Formula & Symmetry & System & Theory & Remark & Result \\
\hline
monoclinic HfO2(-111), hydroxylated with 2.3 singly coordinated (terminal) OH and 2.3 bridging OH per nm² & - & ordered monolayer of the silanetriol C8H20O3Si (O-H* + R-Si(OH)3 → O-Si(OH)2R* + H2O, R = octyl), areal density 4.58 nm⁻², 2-molecule supercell & rev-vdW-DF2 & the silanes aren't cross-linked & total number of gauche linkages in the tails 0 per cell; mean count of surface attachment bonds 2 per molecule; average length of the bonds between the molecule's silicon and surface oxygen 1.65 Å; average length of the bonds between the molecule's oxygen and surface hafnium 2.30 Å \\
Mg substituted for one Si atom 0.3 Å below the Si-terminated C49-TiSi2(021) surface & - & axes labelled so that a < c < b & RPBE on rescaled rev-vdW-DF2 geometries & the same calculation in rev-vdW-DF2 missed its lab check on pure metals; the real surface would probably be partly covered by its own adatoms & Mg-for-Si substitution energy vs. solid magnesium and silicon 0.20 eV; E_seg (vs. equivalent site 5.1 Å deep, negative when this site is preferred) -0.94 eV \\
vacuum-separated ZrO2 (001) slab containing 6 cation planes and constructed from the non-centrosymmetric orthorhombic structure (space group Pca2_1) & - & polar axis c, 1×2 cell, with 2 × (OH⁻ added on the positive face and H⁺ added on the negative face), doped with 1 N for O and 1 F for O per 53 Å² cell, dopants in the outermost cation layer at the polarization's negative face & one-shot HSE06 on r2SCAN+rVV10 orbitals and geometries & not checked against measurements; sensitive to the arrangement of H; the k-mesh can miss a band edge & ionization potential of the positively poled surface 7.56 eV; ionisation potential at the negatively polarised face 7.39 eV; depth of the conduction band minimum below the vacuum level of the positive polar face 2.37 eV; Eea (negatively polarised face) 2.20 eV; computed electronic band gap (counting any surface states) 5.19 eV \\
4H-SiC & - & complex formed by phosphorus substituting for carbon and vanadium substituting for silicon, 4H polytype, charge 0, spin 1, on the quasi-cubic site of C and the quasi-cubic site of Si, about C3v symmetry, nucleus: V with 4 C at 1.99 to 2.47 Å and 1 P at 2.28 Å, part of the defect and with the most spin & DD-PBE0 on HSE06 geometries & not checked against measurements & vanadium-51 quadrupolar coupling CQ 0.82 MHz \\
interstitial H near the interface of amorphous Al2O3 on SnO(001) & - & 0.0 Å into the SnO from interface 1, bonded to 1 O at charge +1, bonded to 1 Sn at charge -1, Fermi level at the VBM of SnO, against H2 molecules & HISS & one site in one model; includes a wider rearrangement of the stack; not checked against measurements & formation energy (q = +1) 0.36 eV \\
Mo(110)-(2×1)-O (θ = 1/2, 3-fold hollow sites) & - & C atom (bonded to H, 2 C and Ru; one of 6 alike) of intact adsorbed (benzene)(1,3-cyclohexadiene)ruthenium, surface concentration Γ = 0.89 nm⁻² & PBEsol ΔSCF on r2SCAN+rVV10 geometries & not checked against measurements; partly dissociated, with a bond stretched by over 18%; at best metastable, as a reacted form is lower & core-level C 1s binding-energy shift (relative to C bonded to H, 2 C and Ru in gaseous Ru(C6H6)(chd), a weighted mean over 10 such atoms, after adding the adsorbate-free surface's work function) -0.36 eV \\
dissociation of adsorbed N2H4 to adsorbed NH2NH and H on Ir(111) with 3.1 preadsorbed acetylacetonate ligands per nm² & - & 1.61 nm² cell, acac: acetylacetonate & harmonic transition-state theory on rev-vdW-DF2 & this method missed its lab check on clean surfaces' barriers; the layer has a lower arrangement that the search missed; the barrier may be too high, as the path starts above the reactants' lowest state; the search may have missed a lower arrangement of the layer; any barrier to entering the layer is left out & log10 of the probability of reaction per impinging gas molecule at 300 °C, provided the layer does not block it 0.0 \\
amorphous ternary oxide containing gallium and zinc in a mole ratio of 2 to 1 & - & O atom (bonded to 2 Ga and 1 Zn; 3.96 Å from the defect) at interstitial H (charge +1; as a hydroxyl; nearest metals Ga at 2.3 Å, Zn at 2.5 Å, Zn at 2.5 Å, Ga at 2.9 Å and Ga at 3.1 Å) & r²SCAN & not checked against measurements; a learned potential made the glass; without the cell's charged background, about 0.2 eV higher per unit of positive charge; with the core hole its sign may differ & initial-state contribution to the O 1s binding energy shift from the average over O atoms in the defect-free film -0.16 eV; initial-state ΔBE(O 1s) vs. the same atom without the defect 0.20 eV \\
first transition state in the aqueous oxidation of the Ge-Ge bond of Ge(OGeH3)2(GeH3)-GeH3 (a cluster model of germanium under its native oxide) by peracetic acid & - & 3 further explicit waters, etchant at 1 mol/L, multistep oxidation; at this point: Ge-O forms and 4 H transfers & ωB97M-V/SMD//B3LYP-D4 & - & Ge-Ge Wiberg bond order (bond to the leaving group) 0.92; IAO partial charge of the central Ge 0.90 e; leaving-germanium IAO charge 0.24 e; Wiberg bond index (WBI) for the incipient Ge–O bond 0.25 \\
cubic Y2O3 & Ia-3 & Si on Y's site, on the Y site with 6 O neighbours at a mean 2.28 Å, net spin 0 μB at charge +1 and 1 μB at charge 0 & r²SCAN & one charge is never the lowest (negative U); the host also self-traps holes; such energies were too low in their lab check & Eem for hole capture at q = 0 (vertical, if radiative) 3.05 eV \\
elementary step IrF6* → IrF5* + F* on the Ir-precovered (19.1 per nm²) Si-terminated IrSi(011) surface, axes b < a < c & - & A = 1.57 nm² & rev-vdW-DF2 & this method missed its lab check on clean surfaces' barriers; the surface itself rearranges; it binds differently on the clean surface; the clean surface's value is doubtful & change in apparent activation energy relative to the clean surface, both measured from the gas phase 1.88 eV \\
layered hexagonal (held flat) ZnO with Se on 8.33% of the anion sites & - & stress-free, Zn48O44Se4 cell & r2SCAN+rVV10 & - & effective coordination number around Zn 3.7; average bond length of Zn 2.014 Å; effective coordination number around O 3.7; average bond length of O 1.999 Å; effective coordination number around Se 5.0; average bond length of Se 2.357 Å \\